Relaxed structures from a DFT study of these cases:
- an N vacancy with added 2 F near the interface of HfO2 on GaN(0001)
- an N vacancy near the interface of HfO2 on GaN(0001)

They can include metastable forms and reference structures, such as a clean host or a free molecule. Learned potentials proposed many of the starting structures, and made any amorphous part.

A periodic cell (F2Ga75H4Hf36N74O73, net moment 1 μB), relaxed in HSE06:
264
Lattice="11.4785 0 0 -0.4415 11.47 0 0.3635 -0.1144 23.3649" pbc="T T T"
N 6.707 0.421 0.087
N 8.908 2.592 0.065
N 5.756 3.382 0.072
N 2.551 3.996 0.141
N 4.871 6.392 0.132
N 10.254 7.87 0.089
N 0.981 10.257 0.125
N 0.56 1.599 0.156
N 10.947 4.726 0.168
N 1.837 7.041 0.214
N 6.999 8.631 0.215
N 4.157 9.345 0.216
N 3.636 0.987 0.317
N 7.993 5.632 0.264
N 9.316 10.928 0.322
Ga 4.356 4.57 0.726
Ga 0.538 8.44 0.722
Ga 8.821 9.073 0.712
Ga 8.466 0.84 0.798
Ga 10.695 2.907 0.794
Ga 7.523 3.784 0.777
Ga 1.23 5.266 0.824
Ga 9.813 6.117 0.826
Ga 5.833 10.081 0.844
Ga 2.781 10.6 0.752
Ga 5.366 1.625 0.852
Ga 2.225 2.209 0.892
Ga 3.556 7.621 0.932
Ga 6.626 6.853 0.954
Ga -0.351 11.395 0.971
N 4.418 4.562 2.716
N 0.484 8.386 2.722
N 8.856 9.129 2.716
N 2.707 10.665 2.743
N 8.439 0.751 2.757
N 5.344 1.528 2.788
N 2.24 2.241 2.824
N 10.643 2.985 2.773
N 7.543 3.803 2.751
N 1.324 5.306 2.782
N 9.742 6.093 2.777
N 6.642 6.846 2.85
N 3.556 7.614 2.847
N 5.804 9.967 2.792
N 11.075 11.412 2.868
Ga 6.679 0.266 3.426
Ga 3.579 0.967 3.413
Ga 8.87 2.524 3.409
Ga 5.765 3.319 3.392
Ga 2.67 4.041 3.394
Ga 11.041 4.783 3.399
Ga 7.989 5.572 3.433
Ga 4.87 6.313 3.424
Ga 1.765 7.094 3.405
Ga 10.187 7.884 3.375
Ga 7.106 8.658 3.412
Ga 4.033 9.423 3.396
Ga 0.955 10.142 3.41
Ga 9.285 10.902 3.406
Ga 0.472 1.738 3.46
N 5.759 3.287 5.345
N 2.673 4.028 5.349
N 10.159 7.864 5.338
N 4.01 9.399 5.342
N 6.66 0.223 5.367
N 3.563 0.96 5.367
N 0.459 1.74 5.402
N 8.852 2.508 5.373
N 11.037 4.79 5.361
N 7.969 5.568 5.383
N 4.886 6.315 5.358
N 1.772 7.087 5.382
N 7.087 8.63 5.37
N 0.914 10.149 5.361
N 9.29 10.906 5.36
Ga 3.582 7.613 5.937
Ga 8.422 0.713 6.006
Ga 5.332 1.495 5.98
Ga 2.238 2.241 5.994
Ga 10.612 3.015 6.029
Ga 7.52 3.781 6.002
Ga 4.431 4.545 5.997
Ga 1.328 5.269 5.964
Ga 9.735 6.084 6.005
Ga 6.638 6.847 6.013
Ga 0.425 8.384 5.97
Ga 8.848 9.134 6.022
Ga 5.763 9.906 6
Ga 2.677 10.641 6.006
Ga 11.055 11.415 6.004
N 5.332 1.476 7.92
N 2.236 2.231 7.939
N 4.42 4.542 7.936
N 1.323 5.264 7.941
N 3.575 7.592 7.881
N 0.406 8.359 7.932
N 5.733 9.887 7.945
N 8.417 0.689 7.954
N 10.613 3.013 7.997
N 7.505 3.77 7.955
N 9.72 6.078 7.965
N 6.614 6.845 7.973
N 8.845 9.133 7.978
N 2.654 10.606 7.954
N 11.051 11.409 7.957
Ga 1.783 7.088 8.24
Ga 3.571 0.933 8.526
Ga 6.639 0.188 8.578
Ga 0.479 1.712 8.591
Ga 8.823 2.475 8.562
Ga 5.719 3.26 8.582
Ga 2.683 4.009 8.594
Ga 11.028 4.817 8.627
Ga 7.945 5.566 8.575
Ga 4.839 6.308 8.619
Ga 7.069 8.646 8.607
Ga 3.988 9.343 8.623
Ga 0.878 10.126 8.61
Ga 10.135 7.849 8.659
Ga 9.304 10.906 8.65
F 1.946 7.159 10.104
N 3.606 0.877 10.434
N 6.644 0.164 10.514
N 8.796 2.453 10.511
N 5.689 3.249 10.522
N 2.712 3.949 10.533
N 7.901 5.554 10.521
N 7.034 8.671 10.545
N 0.504 1.72 10.554
N 10.991 4.825 10.621
N 4.813 6.284 10.583
N 10.049 7.85 10.623
N 3.953 9.277 10.587
N 0.845 10.106 10.554
N 9.319 10.922 10.619
Ga 7.456 3.746 11.028
Ga 5.335 1.445 11.136
Ga 2.345 2.143 11.083
Ga 10.577 2.963 11.051
Ga 6.594 6.885 11.07
Ga 2.643 10.602 11.111
Ga 8.375 0.656 11.177
Ga 11.524 -0.045 11.304
Ga 1.307 4.986 11.298
Ga 9.594 6.086 11.33
Ga 0.267 8.426 11.348
Ga 8.76 9.159 11.328
Ga 5.697 9.911 11.26
Ga 4.42 4.509 11.361
Ga 3.555 7.507 11.388
O 2.357 6.122 12.26
O 5.417 1.298 12.938
O 2.59 2.057 12.929
O 10.429 2.54 12.853
O 7.477 3.674 12.889
F 0.932 3.966 12.853
O 6.379 7.008 12.905
H 8.767 9.228 12.887
O 2.591 10.89 12.901
O 8.273 0.623 13.098
O 8.983 6.131 13.123
O 5.726 9.987 13.127
O 0.376 0.107 13.153
O 4.778 4.459 13.228
O 3.429 8.091 13.224
O 0.473 8.772 13.213
Hf 0.764 2.055 13.844
Hf 1.562 7.156 13.83
Hf 8.756 2.483 13.916
Hf 6.777 5.317 13.994
Hf 3.945 0.844 14.087
Hf 5.182 8.196 14.225
Hf 1.257 10.291 14.412
O 0.04 5.972 14.563
Hf 6.949 11.085 14.636
O 5.133 6.303 14.841
O 8.882 4.182 15.006
Hf 9.55 6.264 15.035
O 6.893 9.037 14.999
O 1.898 0.87 15.151
Hf 4.078 4.59 15.206
O 3.126 10.551 15.241
O 1.48 3.279 15.275
O 2.525 5.979 15.298
O 10.426 1.927 15.393
O 1.511 8.327 15.543
O 5.673 0.363 15.551
O 7.782 1.729 15.577
O 4.162 2.451 15.552
O 6.067 4.152 15.697
O 7.601 6.401 15.672
O -0.107 10.236 15.883
O 8.585 10.731 15.921
Hf 0.79 4.91 16.201
O 9.766 7.978 16.249
O 4.306 8.463 16.191
Hf 10.705 0.248 16.663
Hf 6.064 2.178 16.721
Hf 7.854 8.805 16.707
O 10.071 5.277 16.753
Hf 2.518 2.111 16.909
Hf 9.394 3.189 16.863
Hf 4.271 10.452 16.882
Hf 2.926 7.222 16.979
O 2.597 4.247 17.103
O 4.566 5.664 17.136
Hf 0.048 8.642 17.212
O 6.31 10.128 17.195
Hf 6.686 5.489 17.412
O 0.818 6.556 17.412
O 0.86 1.26 17.616
O 7.538 3.511 17.555
O 11.417 3.725 17.639
O 3.529 0.472 17.763
O 2.039 8.912 17.947
O 9.825 1.536 18.036
O 6.83 7.496 17.969
O 4.404 2.762 18.173
O 10.631 10.257 18.203
O 6.136 0.871 18.313
O 8.497 5.873 18.694
O 8.25 9.503 18.706
Hf 3.732 4.652 18.804
Hf 10.473 5.642 18.769
O 4.461 9.897 18.895
O 3.109 6.683 18.985
O 10.689 7.654 19.095
Hf 11.534 2.352 19.2
O 5.796 4.897 19.219
Hf 6.445 10.531 19.2
O 2.019 3.209 19.375
Hf 4.382 1.062 19.625
O 10.069 3.8 19.622
Hf 7.919 7.549 19.766
Hf 2.911 8.922 19.753
Hf 9.704 10.483 19.956
O 11.463 0.596 20.297
O 8.413 0.175 20.425
O 6.492 8.913 20.49
O 2.459 10.706 20.462
O 5.588 2.479 20.688
O 5.799 0.056 20.759
O 1.467 7.947 20.924
O 3.867 4.709 20.974
O 1.265 5.27 21.037
O 9.992 5.964 21.005
O 9.122 8.7 20.961
Hf 6.11 4.391 21.125
O 4.072 7.883 21.091
O 2.883 1.565 21.163
O 6.887 6.43 21.193
O 11.211 9.869 21.228
O 11.6 2.887 21.297
O 7.925 3.453 21.256
Hf 10.928 7.807 21.269
Hf 7.154 1.355 21.507
Hf 2.057 3.417 21.469
Hf 1.464 -0.038 21.6
Hf 9.956 4.002 21.649
Hf 2.695 6.461 21.558
Hf 5.795 8.015 22.096
H 8.225 5.76 22.644
H 3.971 0.983 22.668
H 9.776 10.826 22.678

A periodic cell (F2Ga75H4Hf36N74O73, net moment 1 μB), relaxed in HSE06:
264
Lattice="11.4785 0 0 -0.4415 11.47 0 0.3635 -0.1144 23.3649" pbc="T T T"
N 6.711 0.405 0.093
N 8.937 2.58 0.077
N 5.776 3.347 0.079
N 2.561 3.958 0.113
N 4.89 6.363 0.114
N 1.829 7.011 0.139
N 10.242 7.861 0.106
N 0.986 10.236 0.123
N 0.558 1.563 0.184
N 10.968 4.707 0.153
N 6.988 8.62 0.215
N 4.16 9.328 0.225
N 7.999 5.62 0.27
N 9.318 10.908 0.334
N 3.659 0.958 0.362
Ga 4.368 4.546 0.708
Ga 0.549 8.413 0.702
Ga 8.804 9.062 0.723
Ga 8.474 0.825 0.789
Ga 10.722 2.888 0.806
Ga 7.541 3.769 0.776
Ga 1.255 5.246 0.79
Ga 9.823 6.095 0.817
Ga 5.832 10.064 0.846
Ga 2.789 10.577 0.762
Ga 5.381 1.602 0.877
Ga 2.236 2.18 0.884
Ga 6.622 6.843 0.942
Ga 3.55 7.586 0.883
Ga -0.35 11.363 0.988
N 4.437 4.551 2.708
N 0.501 8.372 2.708
N 8.866 9.117 2.723
N 8.455 0.741 2.755
N 5.366 1.52 2.808
N 2.256 2.231 2.821
N 10.663 2.976 2.777
N 7.563 3.795 2.751
N 1.346 5.295 2.758
N 9.761 6.081 2.77
N 6.654 6.835 2.846
N 3.567 7.597 2.815
N 5.816 9.957 2.8
N 2.721 10.648 2.755
N -0.39 11.395 2.882
Ga 6.699 0.253 3.429
Ga 3.597 0.957 3.405
Ga 8.888 2.514 3.403
Ga 5.786 3.314 3.391
Ga 2.69 4.031 3.379
Ga 11.064 4.776 3.385
Ga 8.007 5.567 3.424
Ga 4.88 6.308 3.415
Ga 1.786 7.082 3.387
Ga 10.205 7.873 3.364
Ga 7.117 8.645 3.409
Ga 4.047 9.4 3.391
Ga 0.972 10.125 3.408
Ga 9.295 10.891 3.408
Ga 0.492 1.727 3.453
N 5.789 3.289 5.349
N 2.702 4.028 5.336
N 11.061 4.787 5.347
N 10.185 7.861 5.333
N 6.686 0.217 5.371
N 3.589 0.963 5.359
N 0.486 1.739 5.395
N 8.878 2.502 5.367
N 7.997 5.57 5.377
N 4.901 6.324 5.364
N 1.796 7.087 5.367
N 7.112 8.625 5.368
N 4.034 9.387 5.351
N 0.942 10.148 5.36
N 9.31 10.903 5.363
Ga 1.353 5.27 5.939
Ga 8.447 0.713 6.007
Ga 5.358 1.491 5.968
Ga 2.264 2.243 5.977
Ga 10.638 3.012 6.016
Ga 7.557 3.783 5.993
Ga 4.458 4.548 5.989
Ga 9.764 6.081 5.999
Ga 6.665 6.846 6.006
Ga 3.589 7.61 5.958
Ga 0.453 8.381 5.956
Ga 8.87 9.129 6.016
Ga 5.792 9.9 5.998
Ga 2.708 10.649 5.993
Ga 11.079 11.415 5.988
N 5.366 1.475 7.909
N 2.266 2.248 7.926
N 7.562 3.779 7.946
N 4.46 4.554 7.936
N 1.351 5.267 7.901
N 3.569 7.604 7.94
N 0.443 8.379 7.916
N 5.776 9.887 7.947
N 2.697 10.644 7.944
N 11.08 11.422 7.943
N 8.447 0.695 7.959
N 10.646 3.009 7.982
N 9.765 6.078 7.965
N 6.654 6.85 7.968
N 8.871 9.134 7.974
Ga 1.776 7.08 8.277
Ga 3.602 0.972 8.53
Ga 5.781 3.258 8.538
Ga 6.672 0.193 8.58
Ga 0.514 1.722 8.575
Ga 8.867 2.478 8.567
Ga 2.703 4.03 8.554
Ga 11.074 4.804 8.621
Ga 7.99 5.574 8.584
Ga 4.886 6.33 8.611
Ga 10.172 7.858 8.638
Ga 7.103 8.642 8.625
Ga 4.023 9.385 8.611
Ga 0.922 10.152 8.562
Ga 9.337 10.907 8.634
F 1.375 6.927 10.16
N 6.686 0.187 10.523
N 3.627 0.973 10.45
N 0.553 1.73 10.544
N 8.856 2.45 10.534
N 5.778 3.248 10.463
N 2.729 4.036 10.501
N 7.976 5.565 10.531
N 0.917 10.153 10.503
N 11.062 4.763 10.602
N 4.877 6.341 10.572
N 10.129 7.87 10.594
N 7.085 8.665 10.575
N 4.028 9.406 10.566
N 9.366 10.922 10.603
Ga 10.633 2.96 11.044
Ga 7.525 3.764 11.041
Ga 5.379 1.476 11.148
Ga 2.359 2.226 11.114
Ga 6.67 6.874 11.141
Ga 2.691 10.686 11.107
Ga 8.421 0.653 11.165
Ga 4.5 4.527 11.165
Ga 11.566 -0.022 11.27
Ga 1.364 5.101 11.309
Ga 9.706 6.081 11.333
Ga 3.601 7.661 11.311
Ga 0.294 8.526 11.265
Ga 8.823 9.152 11.323
Ga 5.766 9.938 11.28
F 0.297 6.555 12.271
O 5.381 1.283 12.949
O 10.618 2.804 12.909
O 7.534 3.651 12.903
H 8.853 9.229 12.881
O 2.529 11.031 12.882
O 2.504 2.334 12.991
O 4.859 4.257 12.981
O 2.215 5.229 13.005
O 6.408 6.904 12.977
O 0.347 0.121 13.129
O 8.325 0.622 13.088
O 9.162 6.175 13.101
O 0.697 8.784 13.05
O 5.69 9.934 13.139
O 3.433 7.93 13.21
Hf 8.842 2.474 13.904
Hf 1.543 7.058 13.879
Hf 0.729 1.967 13.99
Hf 6.543 5.117 14.075
Hf 3.936 0.852 14.156
Hf 5.194 8.047 14.237
Hf 3.477 4.417 14.448
Hf 1.264 10.244 14.392
Hf 6.903 11.105 14.623
O 4.785 6.068 14.665
O 11.452 6.011 14.762
O 8.93 4.122 15.045
Hf 9.452 6.198 15.033
O 6.853 9.041 15.005
O 1.89 0.844 15.175
O 1.53 3.443 15.203
O 3.118 10.505 15.201
O 10.471 1.879 15.371
O 2.44 5.973 15.448
O 5.604 0.415 15.541
O 7.77 1.73 15.512
O 4.008 2.53 15.474
O 1.444 8.304 15.507
O 7.451 6.329 15.584
O 6.014 4.111 15.747
O 11.325 10.192 15.817
O 8.56 10.765 15.881
O 9.698 7.959 16.241
O 4.313 8.43 16.157
Hf 0.729 4.965 16.349
Hf 10.727 0.211 16.687
Hf 6.02 2.25 16.688
Hf 7.866 8.9 16.689
Hf 9.369 3.159 16.898
O 9.963 5.251 16.869
Hf 4.236 10.447 16.878
Hf 2.533 2.227 17.043
Hf 2.992 7.189 17.014
Hf 0.003 8.61 17.175
O 6.264 10.191 17.168
O 2.47 4.358 17.346
O 4.665 5.896 17.324
Hf 6.689 5.494 17.416
O 0.853 1.224 17.563
O 7.532 3.476 17.567
O 11.398 3.621 17.614
O 0.69 6.599 17.554
O 3.547 0.539 17.728
O 6.934 7.528 17.907
O 2.035 8.91 17.898
O 9.81 1.47 18.045
O 4.443 2.849 18.108
O 10.626 10.222 18.196
O 6.098 0.918 18.335
O 8.207 9.6 18.699
Hf 3.843 4.76 18.797
O 8.414 5.81 18.83
Hf 10.389 5.645 18.861
O 4.424 9.863 18.863
O 3.071 6.737 19.079
O 10.38 7.671 19.149
Hf 11.535 2.282 19.195
O 5.875 4.873 19.25
Hf 6.385 10.586 19.194
O 2.143 2.757 19.325
Hf 4.348 1.183 19.615
O 10.084 3.744 19.643
Hf 7.935 7.608 19.719
Hf 2.856 8.95 19.735
Hf 9.651 10.501 19.965
O 11.414 0.58 20.312
O 8.364 0.196 20.447
O 6.442 8.924 20.446
O 2.343 10.717 20.396
O 5.725 0.093 20.749
O 5.566 2.53 20.689
O 1.354 5.129 20.758
O 1.342 7.906 20.85
O 3.904 4.721 20.954
O 9.035 8.772 21.029
O 10.072 5.911 21.081
O 3.998 7.935 21.14
Hf 6.164 4.433 21.15
O 6.903 6.473 21.186
O 2.958 1.496 21.331
O 11.683 2.859 21.294
O 7.939 3.44 21.283
Hf 10.831 7.851 21.306
O 11.16 9.885 21.259
Hf 2.15 3.357 21.419
Hf 2.627 6.452 21.418
Hf 7.099 1.367 21.519
Hf 1.436 -0.037 21.628
Hf 10.001 3.939 21.67
Hf 5.783 8.021 22.061
H 8.256 5.743 22.646
H 3.977 0.95 22.71
H 9.79 10.788 22.691

A periodic cell (F2Ga75H4Hf36N74O73, charge -1), relaxed in HSE06:
264
Lattice="11.4785 0 0 -0.4415 11.47 0 0.3635 -0.1144 23.3649" pbc="T T T"
N 6.707 0.385 0.099
N 8.933 2.556 0.067
N 5.78 3.307 0.078
N 2.566 3.936 0.105
N 4.895 6.339 0.098
N 1.826 6.994 0.135
N 10.238 7.849 0.106
N 0.985 10.215 0.126
N 0.551 1.534 0.188
N 10.965 4.691 0.155
N 6.985 8.604 0.223
N 4.159 9.307 0.225
N 7.998 5.603 0.272
N 9.317 10.885 0.347
N 3.655 0.928 0.364
Ga 4.375 4.52 0.702
Ga 0.545 8.396 0.71
Ga 8.802 9.042 0.742
Ga 8.47 0.801 0.79
Ga 10.719 2.864 0.802
Ga 7.541 3.747 0.773
Ga 1.257 5.225 0.786
Ga 9.823 6.083 0.824
Ga 2.782 10.548 0.776
Ga 5.377 1.57 0.889
Ga 2.233 2.156 0.876
Ga 6.617 6.826 0.942
Ga 3.554 7.561 0.881
Ga 5.828 10.044 0.86
Ga -0.348 11.333 1
N 7.563 3.772 2.745
N 4.441 4.531 2.7
N 1.346 5.269 2.746
N 0.501 8.346 2.707
N 8.867 9.09 2.738
N 8.453 0.715 2.756
N 5.362 1.493 2.815
N 2.256 2.202 2.812
N 10.661 2.949 2.769
N 9.759 6.065 2.772
N 6.647 6.814 2.846
N 3.566 7.572 2.807
N 5.809 9.93 2.811
N 2.716 10.614 2.768
N -0.386 11.361 2.894
Ga 6.697 0.227 3.438
Ga 3.592 0.926 3.411
Ga 8.886 2.49 3.401
Ga 5.785 3.291 3.391
Ga 2.692 4.004 3.372
Ga 11.063 4.752 3.38
Ga 8.003 5.546 3.423
Ga 4.872 6.289 3.428
Ga 1.785 7.058 3.392
Ga 10.216 7.853 3.39
Ga 7.115 8.62 3.421
Ga 4.04 9.365 3.417
Ga 0.97 10.085 3.442
Ga 9.295 10.868 3.419
Ga 0.493 1.699 3.45
N 5.79 3.265 5.344
N 2.707 3.997 5.319
N 11.054 4.761 5.329
N 1.796 7.053 5.345
N 6.683 0.19 5.377
N 3.588 0.928 5.359
N 0.485 1.704 5.386
N 8.874 2.477 5.358
N 7.988 5.551 5.371
N 4.888 6.311 5.374
N 10.21 7.844 5.358
N 7.116 8.602 5.377
N 4.025 9.345 5.375
N 0.941 10.094 5.395
N 9.31 10.88 5.37
Ga 1.355 5.254 5.939
Ga 8.446 0.692 6.011
Ga 5.354 1.468 5.97
Ga 2.264 2.215 5.967
Ga 10.64 2.986 6.001
Ga 7.559 3.763 5.99
Ga 4.457 4.528 5.983
Ga 9.762 6.061 5.991
Ga 6.655 6.824 6.013
Ga 3.545 7.569 6.028
Ga 8.881 9.103 6.027
Ga 5.785 9.871 6.007
Ga 2.705 10.617 6.016
Ga 11.084 11.38 6
Ga 0.494 8.31 6.054
N 1.338 5.183 7.842
N 5.364 1.459 7.91
N 2.269 2.199 7.906
N 7.566 3.765 7.939
N 4.471 4.538 7.924
N 9.752 6.071 7.944
N 8.445 0.679 7.96
N 10.636 2.97 7.955
N 6.648 6.836 7.975
N 3.523 7.565 7.991
N 0.5 8.292 8.018
N 8.878 9.117 7.982
N 5.772 9.871 7.954
N 2.696 10.618 7.967
N 11.086 11.391 7.95
Ga 3.6 0.947 8.541
Ga 5.785 3.247 8.529
Ga 2.705 3.985 8.514
Ga 6.67 0.18 8.577
Ga 0.515 1.705 8.567
Ga 8.871 2.464 8.566
Ga 11.06 4.777 8.566
Ga 7.993 5.564 8.579
Ga 4.867 6.325 8.604
Ga 10.194 7.839 8.648
Ga 7.105 8.629 8.622
Ga 4.014 9.345 8.615
Ga 0.921 10.105 8.594
Ga 9.339 10.893 8.636
Ga 1.772 6.899 8.724
N 6.7 0.218 10.521
N 3.627 0.983 10.463
N 0.55 1.774 10.537
N 8.88 2.474 10.534
N 5.798 3.258 10.452
N 2.76 3.996 10.45
N 11.053 4.807 10.525
N 7.988 5.577 10.526
N 0.886 10.236 10.531
N 4.873 6.354 10.586
N 10.121 7.897 10.601
N 7.077 8.673 10.574
N 4.06 9.45 10.576
N 9.359 10.94 10.606
Ga 1.461 5.413 10.86
Ga 10.665 3.037 11.033
Ga 7.54 3.776 11.034
Ga 5.378 1.495 11.142
Ga 2.354 2.264 11.107
Ga 4.487 4.517 11.13
Ga 6.702 6.872 11.138
Ga 2.68 10.707 11.114
Ga 8.434 0.69 11.159
Ga 11.55 0.047 11.263
Ga 9.749 6.093 11.336
F 1.948 7.843 11.312
Ga 0.2 8.661 11.348
Ga 8.804 9.172 11.321
Ga 5.793 9.984 11.282
Ga 3.834 7.747 11.383
F 0.167 6.546 12.288
O 2.289 5.393 12.841
O 5.391 1.288 12.946
O 10.617 2.844 12.901
O 7.533 3.659 12.901
O 4.88 4.256 12.945
H 8.831 9.252 12.879
O 2.525 11.053 12.895
O 2.521 2.408 12.999
O 6.401 6.925 12.969
O 0.345 0.174 13.129
O 8.337 0.649 13.087
O 9.114 6.176 13.093
O 5.722 9.956 13.143
O 3.498 7.974 13.211
O 0.533 8.837 13.158
Hf 1.484 7.081 13.806
Hf 8.853 2.505 13.894
Hf 0.724 2.007 13.972
Hf 6.514 5.118 14.06
Hf 3.944 0.887 14.161
Hf 3.376 4.468 14.286
Hf 5.227 8.049 14.269
Hf 1.267 10.278 14.408
O 4.761 6.058 14.64
Hf 6.91 11.136 14.61
O 11.43 6.055 14.758
O 8.949 4.147 15.043
Hf 9.425 6.228 15.016
O 6.872 9.079 15.017
O 1.898 0.897 15.171
O 1.513 3.504 15.166
O 3.125 10.549 15.218
O 10.485 1.908 15.369
O 2.406 5.995 15.39
O 5.618 0.445 15.54
O 7.785 1.765 15.515
O 4.019 2.574 15.452
O 1.472 8.326 15.494
O 7.424 6.366 15.561
O 6.079 4.137 15.764
O -0.136 10.233 15.837
O 8.57 10.809 15.885
O 9.698 7.997 16.233
O 4.326 8.458 16.158
Hf 0.712 5.005 16.337
Hf 10.737 0.252 16.69
Hf 6.028 2.286 16.675
Hf 7.885 8.954 16.699
Hf 9.364 3.188 16.893
O 9.936 5.29 16.871
Hf 4.245 10.483 16.884
Hf 2.558 2.271 17.008
Hf 2.975 7.217 16.96
Hf 0.006 8.638 17.16
O 6.268 10.221 17.185
O 2.442 4.395 17.349
O 4.669 5.924 17.301
Hf 6.695 5.516 17.403
O 0.865 1.283 17.547
O 0.685 6.637 17.538
O 7.544 3.492 17.594
O 11.38 3.68 17.634
O 3.55 0.58 17.722
O 6.959 7.553 17.895
O 2.036 8.94 17.879
O 9.826 1.499 18.051
O 4.454 2.897 18.082
O 10.621 10.243 18.201
O 6.089 0.948 18.333
O 8.202 9.638 18.714
Hf 3.834 4.809 18.776
Hf 10.378 5.648 18.865
O 8.407 5.817 18.853
O 4.42 9.895 18.87
O 3.061 6.772 19.041
Hf 11.554 2.308 19.191
O 5.869 4.92 19.242
O 10.353 7.675 19.158
Hf 6.377 10.622 19.211
O 2.189 2.762 19.323
Hf 4.347 1.245 19.596
O 10.089 3.748 19.663
Hf 7.94 7.633 19.711
Hf 2.857 8.954 19.715
Hf 9.646 10.534 19.972
O 11.425 0.601 20.301
O 2.315 10.697 20.406
O 8.356 0.233 20.462
O 6.436 8.949 20.451
O 5.564 2.576 20.674
O 1.366 5.132 20.731
O 5.713 0.141 20.752
O 1.328 7.916 20.842
O 3.907 4.755 20.945
O 9.026 8.795 21.033
Hf 6.161 4.478 21.134
O 10.085 5.914 21.096
O 3.997 7.931 21.127
O 6.912 6.498 21.181
O 2.96 1.493 21.335
O 0.233 2.873 21.296
O 7.934 3.474 21.293
Hf 10.818 7.867 21.307
O 11.14 9.907 21.273
Hf 2.178 3.367 21.403
Hf 2.61 6.47 21.416
Hf 7.086 1.409 21.54
Hf 1.433 -0.03 21.634
Hf 10.01 3.943 21.68
Hf 5.781 8.029 22.058
H 8.26 5.728 22.648
H 3.986 0.91 22.712
H 9.797 10.751 22.704
